Computed values

We ran GGA-PBEsol on a (110) slab of ScAu (Pm-3m) (slab thickness = 9.5 Å) and found that its calculated bandgap energy is 0.0 eV. In experiments on bulk ScAu (CsCl type, Pm-3m), the band gap is 0 eV (a metal, no gap).